Calculations on the reaction O-WF5* + BEt3 → O-WEtF4* + BEt2F (ligand swap with a co-reactant; following O-H* + WF6 → O-WF5* + HF; the grafted W is bonded to one O of the surface) on α-cristobalite SiO2(101) surface with a single-silanol density of 4.9 nm⁻² (1.63 nm² cell) with r2SCAN+rVV10 (remark: not checked against measurements) yield an activation barrier from the adsorbed state of 1.25 eV, a TS energy vs. separated reactants of 0.66 eV, a reverse barrier from the adsorbed products of 1.01 eV and an energetic span of the reaction path, desorption included (largest rise from any state to a later one) of 1.25 eV. With r2SCAN+rVV10, we obtain for the reaction Si-H* + SiPh(OMe)3 → Si-SiPh(OMe)2* + MeOH (ligand exchange on a hydrogen-ended surface) on Si(100)-(2×1), with one H on each dimer atom (1.18 nm² cell) (remark: not checked against measurements) an activation barrier from the adsorbed state of 1.87 eV, a TS energy vs. separated reactants of 1.37 eV, a reverse barrier from the adsorbed products of 1.10 eV and an energetic span of the reaction path, desorption included (largest rise from any state to a later one) of 1.87 eV.